First-principles data

Crystal  Space group  Case  Functional  Remark  Result
Ni interstitial in a-Si4O5N2  -  charge +1, mean over cells  HSE06 on r2SCAN geometries  not checked against measurements; a learned potential made the glass  barrier to diffuse 10 Å from its lowest-energy site 1.74 eV
trigonal Ta2N  P-3m1, trigonal  -  PBEsol + non-self-consistent spin-orbit coupling on rescaled r2SCAN geometries  not checked against measurements  area-normalized bulk ballistic conductance G_bal/A along [1-210] at 300 K 0.655 ×10¹⁵ S/m²
ZnSe (F-43m) with Na on 3.12% of the Zn sites (6.9×10²⁰ cm⁻³)  -  periodic array of neutral dopants, at the undoped r2SCAN lattice, no spin-orbit coupling  TASK on r2SCAN geometries  the same calculation in HSE06 missed its lab check  optical band gap widening 0.281 eV; hole conductivity effective mass 0.787 mₑ; unscreened plasma frequency 1.10 eV
4H-SiC  P63mc, hexagonal  defect pair of C-site S and a vacancy on the C sublattice, in its lowest form at each charge  DD-r2SCAN  not checked against measurements  lowest eigenvalue of the elastic dipole tensor in charge state +1, with the Fermi level at the VBM (positive for lattice expansion) -5.9 eV; elastic dipole tensor, middle principal component, q = +1, EF at VBM, positive if the defect expands the lattice 15.4 eV; P1 in the +1 charge state for EF = Ev (elastic dipole principal values ordered P1 ≥ P2 ≥ P3, positive for dilatation of the crystal) 23.3 eV
monoclinic ordered Ga0.125Al0.875N  Cm, monoclinic  N-site Se, an ordered alloy, on the 4b site with 3 Al + 1 Ga neighbours at a mean 1.90 Å  r2SCAN with HSE06 band edges  a lower state may be missing; a further charge may be stable; this method missed its lab check  upper limit of the stable charge-state range 1 e; lower limit of the stable charge states 0.00 e
amorphous HfO2, initial OH coverage 6.7 nm⁻², adsorbed HCl amount 1.7 nm⁻²  -  removal of one surface atom as H2O(g), 1.20 nm² cell  HSE06//r2SCAN+rVV10  not checked against measurements; a rebuilt layer, which a real surface needn't reach; an upper bound; one patch of a glass that a learned potential made  minimum removal energy over the sites sampled, any ligands coming from the surface 1.48 eV
GaN  -  defect pair of Ga-site Ca and a Be interstitial defect, charge +1, C1 but nearly Cs symmetry  PBEsol at r2SCAN's lattice  further local modes may be missing  minimum Be-N bond distance at the defect site 1.601 Å
monoclinic ZrO2  P21/c  Fe on Zr's site, net spin 4 μB at charge 0 and 5 μB at charge -1  HISS  the spin is unsure; this method missed its lab check  (-1/0) level relative to the valence band maximum 0.93 eV; (-1/0) level's depth below the conduction band minimum 5.21 eV
N diffusion along the coincidence interface of Ru(0001) with Si-terminated 3C-SiC(111)  -  matched at 4:3 surface cells, rotated by 30°, SiC strained by 1.4% and 1.4%  RPBE  the same calculation in r2SCAN missed its lab check; an idealized interface  Arrhenius activation energy for diffusion along [2-1-10], including any point-defect formation term 1.69 eV; Arrhenius activation energy for diffusion along [01-10], including any point-defect formation term 1.69 eV; activation energy in the easiest direction minus the bulk value 0.81 eV; ΔQ + E_seg for the direction of lowest activation energy, with ΔQ = Qgb − Q_bulk -0.97 eV
(111)-oriented bixbyite In2O3 with a bare surface  -  Cl atom (in Cl3Hf; bonded to Hf) of reacted HfCl4 (split into Cl3Hf (on In and O) and Cl (on In)), coverage 0.56 per nm²  PBEsol ΔSCF on r2SCAN+rVV10 geometries  its lab check passed, but had no case like this; other products may be lower  Cl 2p3/2 binding energy (referenced to the vacuum level of the adsorbate-free surface, calibrated to one measured line) 203.71 eV
GaAs  -  defect pair of Ga-site B and Ga-site Cu, charge 0, atom: B with 4 As at 2.13 to 2.18 Å, part of the defect  DFT-r2SCAN  the ground state's spin is unsure  ground-state Bader charge of B 0.23 e
clean Cu(100) surface  -  O atom (bonded to H, and to 4 Cu of the surface) of intact adsorbed OH, coverage 0.99 per nm²  r2SCAN ΔSCF on r2SCAN+rVV10 geometries  not checked against measurements  shift in O 1s core ionisation energy (binding energy plus adsorbate-free surface work function) relative to oxygen attached to 2 H in H2O gas -3.91 eV; initial-state O 1s binding energy shift (vs. O bound to 2 H in gaseous H2O, work function of the adsorbate-free surface added) 1.22 eV; final-state (FS) term of the O 1s CLS (ref. O bound to 2 H in H2O gas, adsorbate-free surface WF added) -5.13 eV
beta-Si3N4  -  Rh interstitial defect, charge 0, spin 1/2, about C1 symmetry, nucleus: N with 3 Si at 1.74 to 1.76 Å and 1 Rh at 2.43 Å, 2.43 Å from the atom with the most spin  PBEsol on HSE06 geometries  -  a_iso(¹⁴N) 3.08 MHz; axial part b of the ¹⁴N hyperfine interaction (A∥ = a_iso + 2b) 1.35 MHz; e²Qq/h (¹⁴N) -1.33 MHz; atomic spin population (Voronoi partitioning) 0.020 electrons
gas-phase reaction Ru(C2H5)Cp(CO)2 + SiCl(OSiH3)3 → Ru(C2H5)Cl(CO)2 + Si(OSiH3)3(cyclo[CHCHCHCHCH])  -  second reactant: a molecular model of a chloride; surface modeled: silica  transition-state theory with Eckart tunneling on r2SCAN-D4//ωB97X-D3(BJ)  not checked against measurements  base-10 logarithm of the limiting high-pressure rate constant k∞ in cm³ molecule⁻¹ s⁻¹ at 100 °C -47.5; base-10 logarithm of the limiting high-pressure rate constant k∞ in cm³ molecule⁻¹ s⁻¹ at 200 °C -41.2; base-10 logarithm of the limiting high-pressure rate constant k∞ in cm³ molecule⁻¹ s⁻¹ at 300 °C -37.1; base-10 logarithm of the limiting high-pressure rate constant k∞ in cm³ molecule⁻¹ s⁻¹ at 400 °C -34.1
Si₂Ge-back-bonded Ge dangling bond near the interface of SiO2 with strain-free Si0.5Ge0.5(001)  -  0.9 Å into the Si0.5Ge0.5 from interface 1, total charge 0, reaction: Ge-H → bare Ge + H in a nearby bond  DFT-HSE06  one path at one site in one model; this method missed its lab check  forward energy barrier 2.19 eV
amorphous InGaZnO4 surface with 6.9 OH groups per nm²  -  band of the rock of CH3 bonded to C (the 2nd highest in wavenumber of 3 such; 2 modes per cell) at the reacting site before the step O-H* + O-SiH2(NHtBu)* → (O)2SiH2* + tBuNH2 (earlier: SiH2(NHtBu)2 binds at O-H and loses NHtBu as tBuNH2), 1.2 nm² cell  r2SCAN+rVV10  one small patch, and a learned potential made the glass  contribution of the assigned motion to the band 79 %